According to HISS, a H_i^× center in SrPdP (strontium palladium phosphide) (P-6m2) (24-atom supercell) (remark: doubtful) has a density of states within about 0.4 eV of the Fermi level of 0.230 states/eV per atom. At the PBEsol level, a V_Te^× center (site 1 of 2) in Y8As3Te4S (R-3m) (32-atom supercell) shows a density of states within about 0.4 eV of the Fermi level of 0.411 states/eV per atom. At the SCAN+rVV10 level, NiAl2O4 (nickel aluminum oxide) (I41/amd) (remark: doubtful: the cells may be in different spin or electronic states, so their differences needn't come from the stated change) shows a density of states within about 0.4 eV of the Fermi level of 0.430 states/eV per atom. At the HISS level, a neutral Al interstitial in YGa4Al (Pmma) (48-atom cell) shows a density of states within about 0.4 eV of the Fermi level of 0.289 states/eV per atom. According to HSE03, a neutral Pd vacancy in Sr2PdAg (P21/m) (32-atom cell) has a density of states within about 0.4 eV of the Fermi level of 0.454 states/eV per atom. At the r2SCAN+rVV10 level, a Ru_Zn^× center in Ru-Ni-Zn compound RuNi6Zn (P4/mmm) (32-atom supercell) shows a density of states within about 0.4 eV of the Fermi level of 0.745 states/eV per atom, a spin polarisation near the Fermi level of -38.83 %, a net spin moment of the cell of 25.52 μB and a largest spin moment on one atom of 1.730 μB. At the HSE06 level, a C_i^× center in Zr-Pt-In compound ZrPtIn5 (P4/mmm) (28-atom supercell) shows a density of states within about 0.4 eV of the Fermi level of 0.327 states/eV per atom. At the AM05 level, Ta3Si2 (tantalum silicide) (P4/mbm) shows a density of states within about 0.4 eV of the Fermi level of 0.538 states/eV per atom. According to HSE03, a neutral Au vacancy (site 4 of 4) in Au4InSi (P-1) (36-atom cell) has a density of states within about 0.4 eV of the Fermi level of 0.279 states/eV per atom. At the WC level, the Ag-Cu compound AgCu6 (I4/mmm) shows a density of states within about 0.4 eV of the Fermi level of 0.287 states/eV per atom. At the r²SCAN level, O substituting for S in 1T-TaS2 (P-3m1) (25% O) shows a density of states within about 0.4 eV of the Fermi level of 0.558 states/eV per atom. At the PBEsol level, the Sr-Au-In-Sn compound Sr2Au4InSn3 (C222) shows a density of states within about 0.4 eV of the Fermi level of 0.406 states/eV per atom. According to BEEF-vdW, a Si_P center in BaNbP2O8 (P-3m1) (16.7% Si substitution) has a density of states within about 0.4 eV of the Fermi level of 0.349 states/eV per atom. According to r2SCAN+rVV10, a Na_Pt center in Pt-In compound PtIn2 (Fm-3m) (1 in every 8 substituted) has a density of states within about 0.4 eV of the Fermi level of 0.378 states/eV per atom. According to r²SCAN, the Mg-In-Cu-Ga compound Mg7InCu2Ga2 (I212121) (large pair separation) has a density of states within about 0.4 eV of the Fermi level of 0.348 states/eV per atom. According to r²SCAN, a C_i^× center in La5Pb3Se (lanthanum lead selenide) (P63/mcm) (36-atom supercell) has a density of states within about 0.4 eV of the Fermi level of 0.531 states/eV per atom.